First-principles data

r²SCAN ΔSCF run on low-density amorphous InGaZnO4 (5.53 g/cm³), O atom (neighbours Zn at 1.83 Å (which has 3 O), Ga at 1.84 Å (4 O), In at 2.15 Å (6 O); 3.07 Å from the defect) at an O vacancy (charge +2; the missing O was bonded to 1 Ga and 3 Zn; nearest metals Ga at 2.3 Å, Zn at 2.6 Å, Zn at 3.1 Å, Zn at 3.5 Å and Ga at 3.6 Å) (remark: not checked against measurements; a learned potential made the glass; without the cell's charged background, about 0.2 eV higher per unit of positive charge) finished: O 1s BE shift vs. mean O BE of the defect-free film = -0.17 eV
LAK ΔSCF on r²SCAN geometries run on amorphous 5:1:3 indium-gallium-zinc oxide, O atom (of those within 4 Å) whose 1s level changes most at an O vacancy holding two H (charge 0) (remark: not checked against measurements; a learned potential made the glass; some sites include a lasting rearrangement of the glass) finished: O 1s XPS binding-energy shift from the element's mean in the defect-free film (4-site average) = -0.12 eV, O 1s binding energy minus its mean over O atoms in the defect-free film, lowest of 4 sites = -0.96 eV, O 1s chemical shift with respect to the average O 1s binding energy in the defect-free film, highest of 4 sites = 0.40 eV, intersite spread in the chemical shift of the O 1s photoelectron binding energy (1σ, 4 sites) = 0.60 eV
LAK ΔSCF on r²SCAN geometries run on TiN(001)/a-ZrO2/TiN(001) stack with 5.2 extra O atoms per nm², O atom (bonded to 1 Ti at 1.87 Å and 2 Zr at 2.14 to 2.25 Å; 2.0 Å into the amorphous ZrO2 from the electrode's outer plane) in a stack (remark: atoms' shifts narrowly missed their lab check; one small model of the interface; the shift's zero is unsure by a few tenths of an eV) finished: O 1s BE shift (reference: mean peak position in amorphous ZrO2, 3–5.5 Å from the metal) = 0.13 eV
r²SCAN ΔSCF run on amorphous 2:2:1 indium-gallium-zinc oxide, O atom (neighbours Ga at 1.83 Å (which has 4 O), In at 2.24 Å (6 O), In at 2.24 Å (6 O)), defect-free, quenched sample 2 (remark: not checked against measurements; a learned potential made the glass) finished: O 1s BE shift vs. mean O BE of the defect-free film = 0.01 eV
PBEsol ΔSCF on HSE06 geometries run on SiO2/Si3N4 stack (structure 2), O atom (bonded to 2 Si at 1.64 to 1.66 Å with an angle of 138°; 2.1 Å into the amorphous SiO2 from the interface) in a stack (remark: atoms' shifts narrowly missed their lab check; one small model of the interface) finished: O 1s XPS peak shift towards higher binding energy from the average position inside the amorphous SiO2 = -0.24 eV, O 1s binding-energy shift in the initial-state approximation, referenced to the mean line inside the amorphous SiO2 layer = 0.05 eV, screening contribution to the O 1s binding energy shift relative to the average in the amorphous SiO2 interior = -0.29 eV
PBEsol ΔSCF on HSE06 geometries run on amorphous HfO2 film on amorphous SiO2, O atom (bonded to 1 Si at 1.61 Å and 1 Ti at 1.88 Å with an angle of 140°; bonded to the added Ti; 0.2 Å into the amorphous SiO2 from the interface) at Ti on Hf's site (charge -1; spin moment 1 μB; at the interface) in a stack (remark: atoms' shifts narrowly missed their lab check; one small model of the interface; the mean of any spin-split line; includes a wider rearrangement of the stack) finished: O 1s BE shift vs. the same atom without the defect = -0.41 eV
PBEsol ΔSCF on r²SCAN geometries run on diamond cubic Si (No. 227), pair made of a substitutional zinc dopant and an oxygen interstitial (Zn_Si–O_i), charge 0, atom: O with 2 Si at 1.73 Å and 1 Zn at 2.05 Å, part of the defect (remark: such values missed their lab check; one k-point can split like atoms by about 0.3 eV) finished: O 1s core-level binding energy shift relative to interstitial O in charge state 0 = 0.63 eV
r²SCAN ΔSCF run on TiN(001)/a-HfO2/TiN(001) stack with 5.2 extra O atoms per nm², O atom (bonded to 1 Mg at 1.91 Å and 2 Hf at 2.00 to 2.04 Å; bonded to the added Mg; 4.2 Å into the amorphous HfO2 from the electrode's outer plane) at Mg on Hf's site (3.1 Å into the amorphous HfO2 from the electrode's outer plane) in a stack (remark: atoms' shifts narrowly missed their lab check; one small model of the interface; the stack has a lower, rebuilt form; the shift's zero is unsure by a few tenths of an eV) finished: O 1s binding energy shift with respect to the average in defect-free amorphous HfO2 at 3–5.5 Å from the metal = -0.89 eV
r²SCAN ΔSCF on HSE06 geometries run on HfO2/SiO2 on Si(001) (model 2), O atom (bonded to 2 Si at 1.62 to 1.70 Å with an angle of 129°; 3.3 Å from the defect's centre; 1.1 Å into the amorphous SiO2 from the Si/SiO2 interface at the channel's lower face) at a Si dangling bond (backed by three Si) (charge -1; 0.3 Å into the Si from the Si/SiO2 interface at the channel's lower face) in a stack (remark: atoms' shifts narrowly missed their lab check; one small model of the interface) finished: O 1s core-level shift relative to the mean binding energy inside the defect-free amorphous SiO2 on the channel's upper face = -1.58 eV
HSE06 ΔSCF run on amorphous Al2O3 on β-Ga2O3(-201), O atom (bonded to 3 Al at 1.77 to 1.93 Å; 3.1 Å from the defect's centre; 3.2 Å into the amorphous Al2O3 from the interface) at an O vacancy with added F (charge +1; 0.9 Å into the amorphous Al2O3 from the interface) in a stack (remark: atoms' shifts narrowly missed their lab check; one small model of the interface; the glass has partly ordered; includes this model's interface dipole) finished: core-level O 1s binding-energy shift (relative to the mean line inside the β-Ga2O3 without the defect) = 0.56 eV
r²SCAN ΔSCF on HSE06 geometries run on amorphous HfO2 film on amorphous InGaZn4O7, O atom (bonded to 2 Zn at 1.95 to 2.10 Å, 1 In at 2.12 Å and 1 Hf at 2.29 Å; 0.9 Å into the amorphous InGaZn4O7 from the interface) in a stack (remark: atoms' shifts narrowly missed their lab check; one small model of the interface) finished: O 1s XPS peak shift towards higher binding energy from the average position inside the amorphous InGaZn4O7 = 0.09 eV
HSE06 ΔSCF on r²SCAN geometries run on amorphous 1:3:6 indium-gallium-zinc oxide, O atom (of a hydroxyl; neighbours Ga at 2.06 Å (which has 5 O), Zn at 2.07 Å (4 O), In at 2.36 Å (5 O); H at 0.976 Å; 0.98 Å from the defect) at an O vacancy holding two H (charge +2; as one H on metal and a hydroxyl; the missing O was bonded to 1 In, 1 Ga and 1 Zn; nearest metals Ga at 2.1 Å, Zn at 2.5 Å, In at 2.7 Å, Zn at 3.3 Å and Ga at 3.5 Å) (remark: a learned potential made the glass; without the cell's charged background, about 0.2 eV higher per unit of positive charge) finished: O 1s BE shift vs. mean O BE of the defect-free film = 1.48 eV
r²SCAN ΔSCF run on amorphous 1:4:1 indium-gallium-zinc oxide, O atom (of a hydroxyl; neighbours Ga at 1.94 Å (which has 5 O), In at 2.09 Å (5 O); H at 0.987 Å; 0.99 Å from the defect) at interstitial H (charge +1; as a hydroxyl; nearest metals Ga at 2.4 Å, Ga at 2.6 Å, In at 2.6 Å, Ga at 2.8 Å and Ga at 2.9 Å) (remark: a learned potential made the glass; includes a lasting rearrangement of the glass; without the cell's charged background, about 0.2 eV higher per unit of positive charge) finished: O 1s BE shift vs. mean O BE of the defect-free film = 0.83 eV
HSE06 ΔSCF run on GeO2 on Ge(001) (model 2), O atom (bonded to 2 Ge at 1.76 Å with an angle of 143°; 1.7 Å into the Ge from the interface) in a stack (remark: atoms' shifts narrowly missed their lab check; one small model of the interface; includes this model's interface dipole) finished: O 1s XPS peak shift towards higher binding energy from the average position inside the amorphous GeO2 = -1.20 eV
r²SCAN ΔSCF run on amorphous 10:1:1 indium-gallium-zinc oxide, O atom (of a hydroxyl; neighbours Ga at 2.00 Å (which has 6 O), In at 2.17 Å (4 O); H at 0.970 Å; 0.97 Å from the defect) at interstitial H (charge -1; as a hydroxyl; nearest metals In at 2.6 Å, Ga at 2.6 Å, Ga at 2.8 Å, In at 2.8 Å and In at 3.1 Å) (remark: a learned potential made the glass; it may ionize in a larger cell; metals trap two of the electrons, and in HSE06 such forms are almost never as stable as charge +1; includes a lasting rearrangement of the glass; without the cell's charged background, about 0.2 eV higher per unit of positive charge) finished: O 1s BE shift vs. mean O BE of the defect-free film = 1.78 eV
r²SCAN ΔSCF on r²SCAN+rVV10 geometries run on α-Al2O3 (0001) (hydroxylated, bridging OH: 15.3 nm⁻²), O atom (in a molecule with no bond to the surface; bonded to H and C; accepting 2 H bonds from O, donating an H bond to O) of intact adsorbed iPrOH, coverage 0.73 per nm² (remark: not checked against measurements) finished: core-level O 1s binding-energy shift (relative to O bonded to H and C in gaseous iPrOH) = -1.95 eV, initial-state part of the O 1s shift (relative to O bonded to H and C in gaseous iPrOH) = -0.54 eV, final-state (screening) part of the O 1s shift (relative to O bonded to H and C in gaseous iPrOH) = -1.41 eV
HSE06 ΔSCF on r²SCAN geometries run on amorphous In-Ga-Zn oxide (In:Ga:Zn = 3:1:2), O atom (neighbours Ga at 1.86 Å (which has 4 O), Ga at 1.96 Å (4 O), In at 2.27 Å (5 O), In at 2.57 Å (6 O); 2.08 Å from the defect) at an O vacancy (charge 0; the missing O was bonded to 1 In, 2 Ga and 1 Zn; nearest metals In at 1.7 Å, Ga at 2.0 Å, Zn at 2.1 Å, Ga at 2.2 Å and In at 3.7 Å) (remark: not checked against measurements; a learned potential made the glass; it may ionize in a larger cell) finished: O 1s BE shift vs. mean O BE of the defect-free film = 0.27 eV
r²SCAN ΔSCF run on amorphous In2O3, O atom (of a hydroxyl; neighbours In at 2.17 Å (which has 6 O), In at 2.35 Å (6 O); H at 0.995 Å; 0.99 Å from the defect) at interstitial H (charge +1; as a hydroxyl; nearest metals In at 2.4 Å, In at 2.4 Å, In at 2.8 Å, In at 2.9 Å and In at 3.3 Å) (remark: a learned potential made the glass; without the cell's charged background, about 0.2 eV higher per unit of positive charge) finished: O 1s BE shift vs. mean O BE of the defect-free film = 0.90 eV
LAK ΔSCF on r²SCAN geometries run on indium gallium oxide (amorphous, 1 In per 1 Ga), O atom (neighbours Ga at 1.83 Å (which has 4 O), In at 2.11 Å (6 O), In at 2.12 Å (5 O); 2.74 Å from the defect) at an O vacancy holding one H (charge +1; as H on metal; the missing O was bonded to 2 In and 1 Ga; nearest metals Ga at 1.7 Å, In at 2.1 Å, In at 2.8 Å, Ga at 3.1 Å and Ga at 3.2 Å) (remark: not checked against measurements; a learned potential made the glass; without the cell's charged background, about 0.2 eV higher per unit of positive charge) finished: O 1s BE shift vs. mean O BE of the defect-free film = 0.05 eV
r²SCAN ΔSCF run on amorphous 2:1:1 indium-gallium-zinc oxide, O atom (of those within 4 Å) whose 1s level changes most at an O vacancy (charge +2) (remark: not checked against measurements; a learned potential made the glass; without the cell's charged background, about 0.2 eV higher per unit of positive charge; some sites aren't minima in HSE06; some sites include a lasting rearrangement of the glass) finished: O 1s XPS binding-energy shift from the element's mean in the defect-free film (26-site average) = 0.34 eV, O 1s binding energy minus its mean over O atoms in the defect-free film, lowest of 26 sites = -1.02 eV, O 1s chemical shift with respect to the average O 1s binding energy in the defect-free film, highest of 26 sites = 1.11 eV, relative O 1s binding energy (O mean in the defect-free film set to zero), mean across the 3 sites with 2 In + 1 Ga coordination = 0.31 eV, avg. ΔBE(O 1s) (3 sites bonded to 2 In + 1 Ga + 1 Zn, vs. mean O BE of the defect-free film) = 0.48 eV, relative O 1s binding energy (O mean in the defect-free film set to zero), mean across the 3 sites with 2 In + 2 Zn coordination = 0.33 eV
PBEsol ΔSCF on HSE06 geometries run on amorphous HfO2 film on amorphous Al2O3, mean line of the regular O atoms inside the amorphous Al2O3 in a stack (remark: one small model of the interface; the band offset between the layers probably has the wrong sign) finished: O 1s XPS peak shift towards higher binding energy from the average position inside the amorphous HfO2 = 0.76 eV
r²SCAN ΔSCF on HSE06 geometries run on amorphous Al2O3 on amorphous SiO2, O atom (bonded to 2 Al at 1.71 to 1.76 Å with an angle of 128°; 3.6 Å from the defect's centre; 3.6 Å into the amorphous Al2O3 from the interface) at an O vacancy (charge -2; 4.4 Å into the amorphous Al2O3 from the interface) in a stack (remark: atoms' shifts narrowly missed their lab check; one small model of the interface; includes a wider rearrangement of the stack) finished: O 1s BE shift vs. the same atom without the defect = -2.44 eV
r²SCAN ΔSCF run on rutile SnO2 (No. 136), tin vacancy (VSn), charge -4, atom: O with 2 Sn at 1.92 to 1.95 Å, 2.2 Å from the defect (remark: such values missed their lab check) finished: O 1s binding energy shift with respect to the pristine bulk = -2.94 eV, O 1s initial-state CLS vs. defect-free bulk = -3.01 eV, final-state term of the O 1s CLS (referenced to the defect-free bulk) = 0.07 eV
PBEsol ΔSCF on r²SCAN+rVV10 geometries run on clean (111) surface of copper, O atom (in O3Ru; bonded to Ru) of the adsorbed product of the step RuO4 → RuO3* + O*, coverage 1.14 per nm² (remark: not checked against measurements; the product may have lower forms) finished: O 1s binding energy plus the adsorbate-free surface's work function minus the 1s binding energy of O bonded to Ru in gaseous RuO4 = -4.77 eV
r²SCAN ΔSCF run on baddeleyite (ZrO2), pair made of silicon on the zirconium site and an oxygen self-interstitial (Si_Zr–O_i), charge -2, on the O site with 3 Zr at 2.05 to 2.16 Å, atom: O with 3 Zr at 2.05 to 2.34 Å and 4 O at 2.44 to 2.65 Å, part of the defect (remark: such values missed their lab check) finished: O 1s core-level binding energy shift relative to the average over O sites in the perfect crystal = -1.17 eV, O 1s BE shift due to initial-state effects, relative to the pristine bulk value averaged over O sites = -0.97 eV, final-state contribution to the O 1s core-level shift relative to the average over O sites in the perfect crystal = -0.20 eV
PBEsol ΔSCF on r²SCAN geometries run on W(110)/m-HfO2(010)/W(110) stack with 5.6 extra O atoms per nm², added O atom (bonded to 1 Hf at 2.00 Å and 2 W at 2.03 to 2.09 Å; 1.5 Å into the monoclinic HfO2(010) from the electrode's outer plane) at interstitial O (1.5 Å into the monoclinic HfO2(010) from the electrode's outer plane) in a stack (remark: atoms' shifts narrowly missed their lab check; one small model of the interface; the shift's zero is unsure by a few tenths of an eV) finished: O 1s core-level shift relative to the mean binding energy 3 to 5.5 Å from the metal in defect-free monoclinic HfO2(010) = -0.58 eV, O 1s initial-state BE shift relative to the average for atoms between 3 and 5.5 Å from the metal in pristine monoclinic HfO2(010) = 0.17 eV, final-state contribution to the O 1s core-level shift relative to the average line 3 to 5.5 Å from the metal in defect-free monoclinic HfO2(010) = -0.75 eV
LAK ΔSCF on r²SCAN geometries run on amorphous In-Ga oxide (In:Ga = 2:1), O atom (neighbours Ga at 1.88 Å (which has 5 O), Ga at 2.04 Å (5 O), In at 2.15 Å (6 O); 2.49 Å from the defect) at an O vacancy (charge 0; the missing O was bonded to 1 In and 2 Ga; nearest metals Ga at 2.0 Å, In at 2.1 Å, Ga at 2.3 Å, In at 2.4 Å and In at 3.2 Å) (remark: not checked against measurements; a learned potential made the glass) finished: O 1s BE shift vs. mean O BE of the defect-free film = 0.15 eV
HSE06 ΔSCF on r²SCAN+rVV10 geometries run on a-HfO2 (6.7 OH/nm²), O atom (bonded to C, and to Hf of the surface; accepting an H bond from O) of intact adsorbed acetylacetone (enol), coverage 0.84 per nm² (remark: not checked against measurements; one small patch, and a learned potential made the glass) finished: O 1s core-level shift vs. C-bonded O in gaseous Hacac = -0.28 eV
r²SCAN ΔSCF run on monoclinic HfO2(001) between TaN(001) electrodes, O atom (bonded to 3 Hf at 2.00 to 2.12 Å; 3.4 Å into the monoclinic HfO2(001) from the electrode's outer plane) in a stack (remark: atoms' shifts narrowly missed their lab check; one small model of the interface; the stack has a lower, rebuilt form; the shift's zero is unsure by a few tenths of an eV) finished: E_B − ⟨E_B⟩ for O 1s (average taken in monoclinic HfO2(001), 3–5.5 Å from the metal) = -0.38 eV
r²SCAN ΔSCF on r²SCAN+rVV10 geometries run on clean (110) surface of tungsten, O atom (in CO; bonded to C, and to W of the surface) of the adsorbed product of the step Ru(dmbd)(CO)3 → Ru(dmbd)(CO)2* + CO* (dmbd = 2,3-dimethylbutadiene), coverage 0.88 per nm² (remark: not checked against measurements; the product may have lower forms) finished: O 1s CLS after adding the surface's pre-adsorption work function (ref. O bonded to C in Ru(dmbd)(CO)3 gas) = -3.18 eV, initial-state part of the O 1s shift (relative to O bonded to C in gaseous Ru(dmbd)(CO)3, after adding the adsorbate-free surface's work function) = -0.03 eV, final-state (screening) part of the O 1s shift (relative to O bonded to C in gaseous Ru(dmbd)(CO)3, after adding the adsorbate-free surface's work function) = -3.15 eV
PBEsol ΔSCF on HSE06 geometries run on Al2O3/Si(001), O atom (bonded to 1 Si at 1.61 Å and 1 Al at 1.69 Å with an angle of 145°; 0.5 Å into the amorphous Al2O3 from the interface) in a stack (remark: atoms' shifts narrowly missed their lab check; one small model of the interface) finished: O 1s XPS peak shift towards higher binding energy from the average position inside the amorphous Al2O3 = -0.83 eV, O 1s binding-energy shift in the initial-state approximation, referenced to the mean line inside the amorphous Al2O3 layer = -0.32 eV, screening contribution to the O 1s binding energy shift relative to the average in the amorphous Al2O3 interior = -0.51 eV
r²SCAN ΔSCF on r²SCAN+rVV10 geometries run on clean (0001) surface of cobalt, O atom (bonded to 3 Co of the surface) of adsorbed atomic O, coverage 1.19 per nm² (remark: not checked against measurements) finished: ΔE_B(O 1s) relative to O bound to 2 H in H2O(g), with the adsorbate-free work function φ added to the Fermi-referenced E_B = -5.68 eV, oxygen 1s chemical shift (initial-state part, relative to oxygen bonded to 2 H in H2O vapour, after adding the work function of the surface without adsorbates) = 0.73 eV, final-state (FS) term of the O 1s CLS (ref. O bound to 2 H in H2O gas, adsorbate-free surface WF added) = -6.41 eV